scandium aluminum germanide (ScAlGe) [P4/nmm], (100) facet, 15.4 Å thin film by r2SCAN+SOC => vacuum work function 3.90 eV
KGeNO(100) surface [Pca2_1], 8.6 Å thin film by LDA => conduction band minimum below the vacuum level 2.65 eV
Y-Au-Sn compound Y6Au5Sn [Cmmm], neutral vacant Y site (next to 7 Au, 1 Sn and 6 Y), 36-atom supercell by PBEsol => electronic density of states near the Fermi level (within about 0.4 eV) 0.628 states/eV per atom
Hf-Fe-Pt compound HfFe4Pt [F-43m], neutral vacant Pt site, 24-atom cell, chemical potentials of the pure elements by SevenNet-l3i5 (machine-learned potential) => E_f 2.72 eV
Pb4Cd3S7 [Cm] by B3LYP+SOC => calculated widest band gap in the vicinity of the Fermi level 1.288 eV, calculated HOMO-LUMO energy gap ΔE_HL 1.288 eV
ruthenium osmium telluride (RuOsTe4) [P2/m], neutral interstitial Os, 24-atom cell, chemical potentials of the pure elements by PBEsol => E_f 3.21 eV
Al7InB2N4As6 [Pm] by HSE06 (remark: doubtful: it includes the strain energy of another functional's geometry) => ΔE_f -0.39 eV per atom
barium uranium copper sulfide (Ba2UCu2S5) [C2/m] by PBEsol+SOC (remark: doubtful: the moment doesn't fit the electron count, so bands are partly filled on this k-mesh) => max. atomic spin moment m_s 1.608 Bohr magnetons, maximum magnitude of the site-projected orbital moment 2.143 Bohr magnetons
Nb-Al compound Nb2Al3 [C2/m], (100) facet, 6.9 Å thin film by PBEsol => electronic density of states near the Fermi level (within about 0.2 eV) 0.467 states/eV per atom
cesium vanadium molybdenum oxide (CsVMo2O8) [P-3m1], (10-10) facet, 14.7 Å thin film by r2SCAN => surface formation energy 0.97 J m-2
MgTi2Ir2, (101) film, about 11 Å thick (on the ordered crystal's own axes) by optPBE-vdW => vacuum work function 3.98 eV
potassium lanthanum tantalum oxide (KLa2TaO6) [R3], neutral Ta on the La site (site 2 of 2), 30-atom supercell by PBEsol (remark: doubtful) => total spin magnetic moment of the cell 0.500 Bohr magnetons, max. atomic spin moment m_s 0.103 Bohr magnetons
SnSTe [R3m], substitutional Pb on the Sn site (3-fold site), 1 out of 8 by PBEsol => electronic density of states near the Fermi level (within about 0.4 eV) 0.369 states/eV per atom
Sr2P2O7 [C2/m] by PBEsol => Debye temperature from elastic constants 364.7 K
Rh-Co compound Rh3Co [P6_3/mmc], substitutional Au on the Rh site, 1 out of 18 by r2SCAN (remark: doubtful: two programs disagree under PBEsol) => electronic density of states near the Fermi level (within about 0.4 eV) 0.964 states/eV per atom, total spin magnetic moment of the cell 23.3 Bohr magnetons, max. atomic spin moment m_s 2.264 Bohr magnetons
silver palladium copper boride (AgPd11Cu4B2) [P4/mmm], middle dopant pair by r2SCAN => electronic density of states near the Fermi level (within about 0.4 eV) 0.438 states/eV per atom
Fe-Pd-Zn compound FePd2Zn, (110)-oriented film, approx. thickness 8 Å, In instead of the outermost Zn by PBEsol+DMFT => long-time d-shell moment in the paramagnet (maximum over sites) 2.868 Bohr magnetons, largest instantaneous d-shell moment m_inst 2.958 Bohr magnetons
Pd2AsSe [P2_1/c] by r2SCAN+rVV10 (remark: doubtful: it includes the strain energy of another functional's geometry) => ΔE_f -0.34 eV per atom
L12 Pt3Sn [Pm-3m] by optPBE-vdW => electronic density of states near the Fermi level (within about 0.4 eV) 0.358 states/eV per atom
Pd-Cu compound PdCu5 [Cmmm] by MGGAC => electronic density of states near the Fermi level (within about 0.4 eV) 0.287 states/eV per atom
Pt3S4Te2(010) surface [C2/m], 11.3 Å thin film by HSE06 => electronic density of states near the Fermi level (within about 0.2 eV) 0.239 states/eV per atom
Rb3K2LiBi2 [R-3m] by HSE06 => hole effective mass (harmonic mean over directions) 0.965 m_e, modulus of rigidity (Hill average) 5.33 GPa, modulus of elasticity (Hill average) 13.86 GPa, elastic stiffness coefficient c11 24.87 GPa, elastic stiffness coefficient c12 8.73 GPa, elastic stiffness coefficient c13 2.33 GPa
Pt4S6SeTe [P3m1], neutral vacant Pt site (site 2 of 4), 36-atom supercell by r2SCAN+D3(BJ) => mean outward relaxation of the nearest neighbours around the defect 0.127 Å, maximum displacement of a host atom from its unrelaxed position 0.499 Å
AlB2-type ScB2(10-11) surface [P6/mmm], 4.3 Å thin film by HSE06 => electronic density of states near the Fermi level (within about 0.2 eV) 0.336 states/eV per atom